Calculated properties

half-Heusler LiInSn
functional: GGA-PBEsol
remark: doubtful
DOS within ~0.2 eV of EF: 0.065 states/eV per atom